Calculated properties

PBE predicts that La1 Ni2 Pb1 S6 (#225) has a formation energy of -0.6 eV/atom.
MACE-MPA-0 (machine-learned potential) predicts that Ag1 Au1 In8 (#21) has a formation energy of -0.1 eV/atom.
PBEsol gives Mo1 N2 Zr1 (#194) a formation energy of -1.1 eV/atom.
PBE predicts that Nb1 Ni1 Si2 (#119) has a formation energy of -0.4 eV/atom.
PBE predicts that tetragonal PbTiO₃ (remark: doubtful: it includes the strain energy of another functional's geometry) has a formation energy of -2.3 eV/atom. Experiment gives PbTiO3 (P4mm) a formation enthalpy of -286.5 kcal/mol (distorted CaTiO3 type, 298 K).
PBEsol gives C1 Ge2 Pb5 (#6) (remark: doubtful: it includes the strain energy of another functional's geometry) a formation energy of 0.5 eV/atom.
PBE+U gives Eu1 Ga1 Zn5 (#194) a formation energy of -0.2 eV/atom.
PBEsol gives Ga1 Ge1 H1 Sr1 (#156) (remark: doubtful: it includes the strain energy of another functional's geometry) a formation energy of -0.5 eV/atom.
PET-OMat-S (machine-learned potential) predicts that Ge5 N8 Si1 (#6) has a formation energy of -0.3 eV/atom.
r2SCAN gives RuPdNi2Ge4 (Pm) a formation energy of -0.3 eV/atom.
PET-OMat-S (machine-learned potential) predicts that Al8 Y1 Zn4 (#139) has a formation energy of -0.1 eV/atom.
MACE-MPA-0 (machine-learned potential) predicts that Lu1 O6 Sc2 Y1 (#6) has a formation energy of -3.7 eV/atom.
PBEsol predicts that Mo1 N2 Ti1 (#156) (remark: doubtful: it includes the strain energy of another functional's geometry) has a formation energy of -0.9 eV/atom.
MS2 predicts that Al2 In1 N4 Sc1 (#1) (P1 order with 56% unlike pairs) (remark: doubtful: it includes the strain energy of another functional's geometry) has a formation energy of -1.1 eV/atom.
PBE gives LiNbO3-type MnSnO₃ a formation energy of -1.5 eV/atom.
LDA gives Cu2 Pd1 Ti1 (#123) (remark: doubtful: it includes the strain energy of another functional's geometry) a formation energy of -0.1 eV/atom.